DFT results

According to hybrid DFT (HSE06), SrNi2P2(100) (I4/mmm) (15.6 Å slab) has a work function of 4.04 eV.
According to DFT (r2SCAN), Ga3Al2N3P2(11-20) (R3m) (5.1 Å slab) has an ionization energy of 5.30 eV.
According to hybrid DFT (HSE06), WMnNi2 (I4/mmm) has a calculated band gap of 0.00 eV.
At the DFT-LDA level, RuCo5 (P-3m1) shows a density of states within about 0.4 eV of the Fermi level of 1.173 states/eV per atom, a spin polarisation near the Fermi level of -26.67 % and a largest spin moment on one atom of 1.589 μB.
At the DFT (r2SCAN) level, BaHg2AlGe (C2) shows a calculated band gap of 0.00 eV.
At the DFT (r2SCAN) level, Si substituting for P in CoPSe (P21/c) (site fraction 1/8) shows a substitution energy of 0.85 eV.
At the HISS+SOC level, SrRu2GeP (I4mm) shows a density of states within about 0.4 eV of the Fermi level of 0.337 states/eV per atom.
According to hybrid DFT (HSE06), a neutral vacant Te site (site 5 of 5) in Cd2Zn3Te5 (Cm) (30 atoms/cell) has a mean outward shift of the defect site's first shell of neighbours of -0.376 Å and a largest shift of a host atom of 0.788 Å.
According to hybrid DFT (HSE06), CdZnTe2 (Pmc21) has a lattice constant a of 4.466 Å, a lattice constant b of 7.788 Å, a lattice constant c of 7.365 Å, a density of 5.614 g/cm³, a mean distance to the nearest neighbour of 2.706 Å and a shortest distance between two atoms of 2.660 Å.
At the vdW-DF2 level, TaW2Mo (P4/mmm) shows a density of states within about 0.4 eV of the Fermi level of 0.450 states/eV per atom.
At the DFT (PBEsol) level, Ru substituting for Pd (next to 6 Ge, 2 Ni and 2 Pt) in PtPd2Ni5Ge8 (Pm) (site fraction 1/4) shows a substitution energy of 0.39 eV.
According to DFT-LDA, a (0001) thin film of FeCo4 (approx. thickness: 8 Å, orientation: {111} (parent cubic basis)) has a work function of 4.62 eV.
According to r2SCAN+rVV10, Ir substituting for Co in ScHfRuCo (F-43m) (site fraction 1/8) (remark: doubtful: the cells may be in different spin or electronic states, so their differences needn't come from the stated change) has a density of states within about 0.4 eV of the Fermi level of 0.353 states/eV per atom and a net spin moment of the cell of 3.006 μB.
According to r2SCAN+SOC, a neutral Mg-on-Y antisite in Mg3Y3IrCuZn (P3) (27-atom cell, from the pure elements) (remark: doubtful: it includes the strain energy of another functional's geometry) has a formation energy of 1.03 eV.
According to DFT (PBEsol), a neutral vacant Ga site (site 2 of 2) in In2Ga3Sb5 (I-4m2) (30-atom supercell, elemental reference states) has a formation energy of 2.19 eV.
According to DFT (PBEsol), Er substituting for In in zinc-blende InN (site fraction 1/16) has a substitution energy of -2.52 eV.